{"formula": "MeOH adsorbed on bare NiSi(010), in the setting Pnma, whose b is the shortest axis", "case": "coverage 0.89 per nm², intact", "xc": "r²SCAN+rVV10", "remark": "not checked against measurements; the thin slab distorts; the surface is metastable, as it has a lower form", "energy of adsorption, negative when adsorption is favorable [eV]": -1.11}
{"formula": "amorphous SiC:H dielectric whose H atomic fraction is 42% (represented by Si₄₀C₄₄H₆₀)", "case": "reaction Si-Si + HCl → Si-Cl + H-Si of one molecule with one Si-Si bond, at one 2.39 Å bond picked as typical, with the attacked Si bonded to 2 C and 2 Si, and the leaving Si to 1 H, 2 C and 1 Si at angles of 98°, 116° and 116° to the bond", "xc": "r²SCAN+rVV10", "remark": "this method missed its lab check on reaction energies; the glass is a bond-switching model", "reaction Gibbs energy at 25 °C and 1 bar partial pressure of each gas [eV]": -0.04, "reaction Gibbs energy at 400 °C and 1 bar partial pressure of each gas [eV]": 0.56, "reaction Gibbs energy at 900 °C and 1 bar partial pressure of each gas [eV]": 1.32}
{"formula": "oxygen-doped wurtzite GaN (12.5% of the anion sites) with 4.17% compensating cation vacancies", "case": "stress-free, Ga46N42O6 cell", "xc": "r²SCAN+rVV10", "mean atomic charge of Ga from Bader analysis [e]": 1.69, "mean atomic charge of N from Bader analysis [e]": -1.67, "mean atomic charge of O from Bader analysis [e]": -1.32}
{"formula": "wurtzite Al₀.₆₇Sc₀.₃₃N with 2.08% Zn on the cation sublattice and 2.08% O on the anion sublattice", "case": "stress-free, one quasi-random Al31Sc16ZnN47O cell", "xc": "r²SCAN+rVV10", "remark": "not checked against measurements", "lattice parameter a [Å]": 3.267, "lattice parameter c [Å]": 4.979}
{"formula": "Te-substituted Si₃Ge (P-4m2, 2.08% of Si atoms replaced, dopant density 7.5×10²⁰ cm⁻³)", "case": "ordered alloy, periodic array of neutral dopants, site beside 2 Si and 2 Ge, at the undoped r2SCAN lattice, site symmetry mm2, no spin-orbit coupling", "xc": "TASK on r²SCAN geometries", "remark": "not checked against measurements; another form is close in energy, and other methods may prefer it", "energy of the conduction valley at 0.33 of the way from Γ to Z relative to the band edge (undoped host) [eV]": 0.254, "change on doping in the energy of the conduction valley at 0.33 of the way from Γ to Z relative to the band edge [eV]": -0.110}
{"formula": "InP (F-43m) with Mg replacing 1.56% of the In atoms (3.1×10²⁰ cm⁻³)", "case": "periodic array of neutral dopants, at the undoped r2SCAN+rVV10 lattice, no spin-orbit coupling", "xc": "LAK on r²SCAN geometries", "remark": "the same calculation in HSE06 missed its lab check", "calculated dopant-induced band-gap change ΔEg between host-derived band edges [eV]": 0.014}
{"formula": "surface reaction CCH₂CH₂CCCH₂CHC_ads → CH₂CCCH₂CHC_ads + CH₂C_ads over Ir(211)", "xc": "optB88-vdW//rev-vdW-DF2", "remark": "not checked against measurements", "energy of reaction with all species adsorbed separately [eV]": 0.14}
{"formula": "Os2Al3", "sg": "I4/mmm", "case": "0.2 at.% excess Al", "xc": "r²SCAN + dilute-defect thermodynamics", "remark": "this method missed its lab check on diffusion in compounds; uses lower magnetic states in which it wasn't relaxed", "c-axis effective activation energy for diffusion mediated by Al vacancies at 300 °C, E_f + Em [eV]": 5.27}
{"formula": "Si(100)-2×1 saturated with one NH₂ and one H per dimer (NH₂ groups aligned on one side of the row)", "case": "band of the bend of SiH bonded to three Si (mixed with the Si-N stretch of NH2 bonded to Si; 7 modes per cell) at the reacting site after the step N-H* + HfCl4 → N-HfCl3* + HCl, 1.2 nm² cell", "xc": "rev-vdW-DF2", "remark": "the product may have lower forms; less sure, as it couples to atoms that were held", "harmonic band position averaged over modes with intensities as weights [cm⁻¹]": 596}
{"formula": "Nb4N5", "sg": "I4/m", "xc": "rev-vdW-DF2", "maximum phonon frequency without LO-TO splitting [cm⁻¹]": 676, "E_ZPE [eV atom⁻¹]": 0.069, "vibrational entropy S_vib(298 K), per mol f.u. [J/(mol K)]": 162.0}
{"formula": "gas-phase dissociative electron attachment e⁻ + AlMe2(iBu) → AlMe2 + iBu⁻", "xc": "PBE0-D3(BJ)//ωB97X-D3(BJ)", "remark": "not checked against measurements", "0 K thermochemical limit for the reaction [eV]": 3.26}
{"formula": "AlNi", "sg": "Pm3̄m, cubic", "case": "chemical (antisite) disorder, long-range order parameter 0.91, where 1 is ordered and 0 random", "xc": "PBEsol", "N(EF) [states/(eV atom)]": 0.41, "energy per atom relative to the perfect crystal [eV atom⁻¹]": 0.061}
{"formula": "aluminum-doped HfO₂ in the polar Pca2_1 phase, Al on 6.25% of cation sites with compensating V_O on 1.56% of O sites", "case": "(001) film at 0% biaxial strain, one quasi-random Hf30Al2O63 cell, lowest unconstrained path found for polarization reversal in 32 formula units", "xc": "PBEsol", "remark": "not checked against measurements", "polarization switching barrier [meV per formula unit]": 30.4}
{"formula": "transition state of the gas-phase reaction Mo(cyclo[CH2CHCHCHCHCHCH])(CO)2 + Si(NH2)4 → MoH(cyclo[CH2CHCHCHCHCHCH])(NHSi(NH2)3)(CO)2", "case": "singlet path; second reactant: a molecular model of an amino group; surface modeled: silicon nitride", "xc": "ωB97X-D3(BJ)", "interatomic distance R(H-N) of the cleaving bond [Å]": 1.68, "Mayer bond order (MBO) of the H–N bond being broken": 0.13, "bond-forming Mo···H distance [Å]": 1.66, "Mayer bond order of the forming Mo-H bond": 0.59, "bond-forming Mo···N distance [Å]": 2.18, "Mayer bond order of the forming Mo-N bond": 0.55}
{"formula": "m-ZrO₂(1̄11) hydroxylated with 4.5 bridging OH nm⁻²", "case": "reaction O-H* + Ru(tmm)(CO)3 → O-Ru(CO)3(tmm·H)* (Ru(tmm)(CO)3 = tricarbonyl(trimethylenemethane)ruthenium) at a full inhibitor layer of 3-hexyne (bound by hexyne + H* → C6H11*; 3.0 per nm²), 1.33 nm² cell", "xc": "HSE06-D3(BJ)//r²SCAN+rVV10", "remark": "not checked against measurements; a higher saddle may lie on the way", "transition-state energy relative to the separated reactants [eV]": 3.20, "barrier height measured from the adsorbed state [eV]": 3.63, "change in transition-state energy due to the inhibitor (inhibited − uninhibited, most favorable site on each) [eV]": 3.02}
{"formula": "amorphous Si3N4 with 4.3 F and 4.3 NH per nm²", "case": "surface N atom (bonded to 3 Si; 3.1 Å below the surface's top heavy atom)", "xc": "r²SCAN+rVV10", "remark": "one small patch, and a learned potential made the glass; the surface is metastable, as it has a lower form", "smallest bond length d(N–Si) [Å]": 1.70, "maximum bond distance r_max(N–Si) [Å]": 1.74}
{"formula": "the aqueous cleavage of the Ge-Ge bond of Ge(OH)3-GeH3 (a cluster model of germanium) by HF2⁻", "case": "3 further explicit waters, etchant at 1 mol/L, associative path", "xc": "B3LYP-D4/C-PCM", "remark": "this method missed its lab check; ωB97M-V's barriers for Ge and SiGe are far above those from measured etch rates", "free energy rise between the two structures that determine the ωB97M-V barrier (25 °C) [kJ/mol]": 156.5}
{"formula": "Cu3Al", "sg": "Pmmn", "xc": "PBEsol on rescaled r²SCAN geometries", "bulk electronic density of states at EF [states/(eV atom)]": 0.322}
{"formula": "a-Si₂N₂O (NH₂: 1.7 nm⁻², OH: 3.4 nm⁻², NH: 3.4 nm⁻²)", "case": "reaction NH2* + aniline → NHPh* + NH3, 1.18 nm² cell", "xc": "rev-vdW-DF2//r²SCAN+rVV10", "remark": "not checked against measurements; its edge-sharing tetrahedra may be unusually reactive; one patch of a glass that a learned potential made; the slab has a lower form", "ΔE_rxn (separated reactants → adsorbed products) [eV]": -0.56, "net reaction energy with reactants and products at infinite separation [eV]": -0.18, "energy required to desorb the gaseous product [eV]": 0.38}
{"formula": "monoclinic (P21/c) HfO2 with Fe on 18.8% of the cation sites and compensating vacancies on 4.69% of the O sites", "case": "stress-free, one quasi-random Hf26Fe6O61 cell", "xc": "HSE06 on r²SCAN+rVV10 geometries", "remark": "not checked against measurements", "calculated E_gap (counting any defect levels) [eV]": 3.29}
{"formula": "cleavage of the WHCl–Cl bond in gas-phase WHCl₂", "xc": "ωB97M-V//ωB97X-D3(BJ)", "remark": "not checked against measurements", "dissociation energy at 0 K [eV]": 4.53}
{"formula": "freestanding (100)-oriented monoclinic HfO₂ (P21/c) thin film with a thickness of 6 cation layers", "case": "with 2 × (O replaced by 2 F) on each face per 27 Å² cell", "xc": "r²SCAN+rVV10", "remark": "not checked against measurements", "expansion (+) or contraction (−) of the 1–2 cation layer spacing relative to bulk (numbering starts at the outermost layer, both faces averaged) [%]": 12.1, "expansion (+) or contraction (−) of the 2–3 cation layer spacing relative to bulk (numbering starts at the outermost layer, both faces averaged) [%]": -1.0, "expansion (+) or contraction (−) of the 3–4 cation layer spacing relative to bulk (numbering starts at the outermost layer, both faces averaged) [%]": 2.5}
{"formula": "fluorinated rutile SnO2(110), with 4.7 terminal F and 4.7 bridging F per nm²", "case": "etch step *SnF + *O + HF(g) + HF(g) → *SnF-F + *O-H + HF(g) (HF splitting its H-F bond over SnF and O, with a second HF as the proton's relay), 1.29 nm² cell", "xc": "rev-vdW-DF2//r²SCAN+rVV10", "remark": "not checked against measurements; a higher saddle may lie on the way; other bonds change too; sensitive to the slab's thickness; the product isn't quite the equation's; the saddle covers only a later part of the step; the saddle covers only part of the step", "transition-state energy relative to the adsorbed products [eV]": 0.06}
{"formula": "non-crystalline In-Zn oxide of metal composition In:Zn = 1:1", "case": "O atom (bonded to 4 In; 2.87 Å from the defect) at an O vacancy holding one H (charge +1; as H on metal; the missing O was bonded to 4 In; nearest metals In at 2.1 Å, In at 2.1 Å, In at 2.4 Å, In at 2.5 Å and In at 3.6 Å)", "xc": "r2SCAN", "remark": "such values missed their lab check; a learned potential made the glass", "¹⁷O quadrupole coupling C_Q (eQV_zz/h) [MHz]": 3.35, "η (EFG)": 0.18}
{"formula": "SeF₂⁺ + O + 2e⁻ channel in electron ionization of gaseous SeOF₂", "xc": "ωB97M-V//ωB97X-D3(BJ)", "remark": "not checked against measurements", "0 K thermochemical limit for the reaction [eV]": 14.23}
{"formula": "c-C5H5(a) → c-[CCHCHCHCH](a) + H(a) on Mo(321)", "xc": "harmonic transition-state theory on optB88-vdW//rev-vdW-DF2", "remark": "the same calculation in rev-vdW-DF2 missed its lab check on barriers", "log10 of the forward rate constant in s⁻¹ at 200 °C": 6.7, "log10 of the forward rate constant in s⁻¹ at 300 °C": 7.7, "log10 of the forward rate constant in s⁻¹ at 400 °C": 8.5, "log10 of the site-normalized backward rate constant in s⁻¹ at unit coverages, 300 °C": 4.7}
{"formula": "second intermediate in the aqueous cleavage of the Si-Si bond of Si(SiH3)2(OH)-SiH3 (a cluster model of silicon) by two HF", "case": "3 further explicit waters, etchant at 1 mol/L, its parts already together, associative path; at this point: with the bond broken and a new group on the center", "xc": "B3LYP-D4/C-PCM", "Si–Si distance to the leaving group [Å]": 4.304, "internuclear separation R(Si–F) of the new bond [Å]": 1.642, "entering group–reaction centre–leaving group bond angle [degrees]": 109}
{"formula": "wurtzite Al₀.₆₇Sc₀.₃₃N doped with 8.33% Ga on the cation sites", "case": "stress-free, one quasi-random Al28Sc16Ga4N48 cell, single domain", "xc": "HSE06", "remark": "the same calculation in r2SCAN+rVV10 missed its lab check", "piezoelectric strain constant d33 [pm/V]": 21.1, "piezoelectric strain constant d31 [pm/V]": -7.6, "piezoelectric strain constant d15 [pm/V]": -2.4, "effective piezoelectric coefficient d33,f of a clamped film along c [pm/V]": 11.57}
{"formula": "α-cristobalite SiO₂(101) surface with 4.9 single silanol groups per nm²", "case": "C atom (in C12H15HfO; bonded to 3 H and C; one of 2 alike) of the adsorbed product of the step O-Hf(MeCp)2(OMe)* + H2O + H2O → O-Hf(MeCp)2(OH)* + MeOH + H2O (earlier: Hf(MeCp)2Me(OMe) binds at O-H and loses Me as CH4), coverage 0.61 per nm²", "xc": "PBEsol ΔSCF on r²SCAN+rVV10 geometries", "remark": "its lab check passed, but had no case like this; the product may have lower forms", "C 1s binding energy (referenced to the vacuum level of the adsorbate-free surface, calibrated to one measured line) [eV]": 290.65}
{"formula": "H₂ adsorbed on (0001)-oriented Ru precovered with ethylbenzene at 1.3 × 10¹⁴ molecules/cm²", "case": "1.59 nm² cell, PhEt: ethylbenzene", "xc": "RPBE//rev-vdW-DF2", "remark": "the same calculation in rev-vdW-DF2 missed its lab check on clean surfaces", "Ead (negative = bound) [eV]": -0.24}
{"formula": "gas-phase dissociation MoCp(CO) → MoCp + CO", "xc": "PBE0-D3(BJ)//ωB97X-D3(BJ)", "remark": "not checked against measurements; a ground state's spin is unsure", "dissociation energy at 0 K [eV]": 2.35}
{"formula": "gas-phase dissociation ZnCp⁻ → Zn + Cp⁻", "xc": "ωB97M-V//ωB97X-D3(BJ)", "remark": "not checked against measurements", "dissociation energy at 0 K [eV]": 0.68}